orthorhombic AcCl4La3O4 [Pmm2] was studied in DFT (r2SCAN), where its electron effective mass for density of states calculations equals 0.79 mₑ, its Nc at 300 K equals 1.8e+19 per cm³, its E_CB2 − E_CB1 equals 0.67 eV, its hole effective mass equals 2.6 mₑ, its hole density-of-states effective mass equals 7.1 mₑ and its 300 K effective density of valence-band states NV equals 4.8e+20 per cm³.

Within r²SCAN+rVV10, tetragonal Ba2F2Te2Zn [P-4m2] is found to have an electron effective mass for density of states calculations of 0.35 mₑ, a Nc at 300 K of 5.3e+18 per cm³, an E_CB2 − E_CB1 of 0.46 eV, a hole effective mass of 1.0 mₑ, a hole density-of-states effective mass of 3.8 mₑ and a 300 K effective density of valence-band states NV of 1.8e+20 per cm³.

Within r²SCAN+U+rVV10, monoclinic Ag2Cl6K2Ni [C2/m] is found to have an electron effective mass for density of states calculations of 6.1 mₑ, a Nc at 300 K of 3.7e+20 per cm³, a spacing of the two lowest conduction bands in the spin channel of the CBM of 0.02 eV, a separation between the spin-up and spin-down conduction band minima of 0.82 eV, a hole effective mass of 3.5 mₑ and a hole density-of-states effective mass of 6.0 mₑ.

Within r²SCAN+U+rVV10, Li2MnI4 [I-42m] is found to have an electron effective mass for density of states calculations of 24 mₑ, a Nc at 300 K of 2.9e+21 per cm³, a spacing of the two lowest conduction bands in the spin channel of the CBM of 0.00 eV, a hole effective mass of 1.9 mₑ, a hole density-of-states effective mass of 1.7 mₑ and a 300 K effective density of valence-band states NV of 5.7e+19 per cm³.

Within r²SCAN+rVV10, orthorhombic Fr2PdTe2 [Immm] is found to have an electron effective mass for density of states calculations of 1.9 mₑ, a Nc at 300 K of 6.8e+19 per cm³, an E_CB2 − E_CB1 of 1.98 eV, a hole effective mass of 0.87 mₑ, a hole density-of-states effective mass of 1.4 mₑ and a 300 K effective density of valence-band states NV of 4.2e+19 per cm³.

monoclinic CsF6PuRb2 [P2_1/c] was studied in DFT (r2SCAN), where its electron effective mass for density of states calculations equals 22 mₑ, its Nc at 300 K equals 2.6e+21 per cm³, its spacing of the two lowest conduction bands in the spin channel of the CBM equals 0.00 eV, its separation between the spin-up and spin-down conduction band minima equals 0.30 eV, its hole density-of-states effective mass equals 24 mₑ and its 300 K effective density of valence-band states NV equals 2.9e+21 per cm³.

trigonal MgN4W2Zn [P-3m1] was studied in DFT (r2SCAN), where its electron effective mass for density of states calculations equals 1.9 mₑ, its Nc at 300 K equals 6.6e+19 per cm³, its E_CB2 − E_CB1 equals 1.23 eV, its hole effective mass equals 0.50 mₑ, its hole density-of-states effective mass equals 0.51 mₑ and its 300 K effective density of valence-band states NV equals 9.2e+18 per cm³.

Within DFT (r2SCAN), cubic Ba2O6SrTe [Fm-3m] is found to have an electron effective mass for density of states calculations of 0.44 mₑ, a Nc at 300 K of 7.3e+18 per cm³, an E_CB2 − E_CB1 of 0.72 eV, a hole effective mass of 2.8 mₑ, a hole density-of-states effective mass of 8.7 mₑ and a 300 K effective density of valence-band states NV of 6.4e+20 per cm³.